Calculated properties

| Crystal | Space group | Case | Functional | Remark | Result |
|---|---|---|---|---|---|
| La2Sc | R32 | (10-10) surface, 3.6 Å film | BEEF-vdW | - | electronic density of states near the Fermi level (within about 0.2 eV) 2.654 states/eV per atom |
| Ru4GeSi3 | P4/mmm | Ga substituting for Ge, 1 in 4 | BEEF-vdW | doubtful: it includes the strain energy of another functional's geometry | ΔE_sub -0.46 eV |
| rhombohedral ordered In0.2Ga0.8P0.2As0.8 | R3m | (11-20) surface, 4.0 Å thick film | HSE06 | - | specific surface energy 0.48 J m⁻² |
| 8H-ZnS | - | point defect Ru_Zn (site 2 of 4), on 1 of 24 sublattice sites | PBEsol | - | cell spin magnetic moment 2 μB; largest atomic spin magnetic moment 1.083 μB |